Calculated properties

At the the RPA on a reaction (on r2SCAN's orbitals, with some energies from r2SCAN+rVV10) level, tin(II) chloride phosphate (Sn₂(PO₄)Cl) (P2₁, no. 4) (reaction: cathode_Li) (remark: from its rivals) shows a RPA average voltage vs. Li down to 1.5 V of 2.60 V.
At the the RPA on a reaction (on r2SCAN's orbitals, with some energies from r2SCAN) level, tin(IV) pyrophosphate (SnP₂O₇) (R3̄, no. 148) (reaction: cathode_Li) (remark: from its rivals) shows a RPA average voltage vs. Li down to 1.5 V of 2.75 V.
At the the RPA on a reaction (on r2SCAN's orbitals) level, manganese tetrafluoride (MnF₄) (I4₁md, no. 109) (reaction: cathode_Li) shows a RPA average voltage vs. Li down to 1.5 V of 3.47 V.
According to the RPA on a reaction (on r2SCAN's orbitals, with some energies from r2SCAN), MnAlF₇ (Imma, no. 74) (reaction: cathode_Li) (remark: from its rivals and with the correction of another form of a product) has a RPA average voltage vs. Li down to 1.5 V of 3.58 V.